Simulation summary

Ag₂IrPt [Pmm2]
functional: revPBE
remark: doubtful: it includes the strain energy of another functional's geometry
energy of mixing ΔE_mix (reference states: IrAg and PtAg, both in space group P6̄m2): 24.56 meV per atom